First-principles data

| compound | space group | method | remark | energy of mixing from Ca3GeO and Mg3GeO in the Imma structure [meV/atom] |
|---|---|---|---|---|
| Mg5CaGe2O2 | #44 | SG4 | doubtful | 23.16 |